DFT results

Task: estimate the PBEsol result for AuKO2 in No. 12 (remark: doubtful: two programs disagree under PBEsol).
Answer: n(193 nm) 1.611

Q: What does PBEsol give for TiNa2TeO6 in No. 225?
A: The n(193 nm) is 1.552, the Im(ñ) at 193 nm is 0.584, the direction-averaged n(0) is 2.238 and the Δn (ne − no) is 0.000.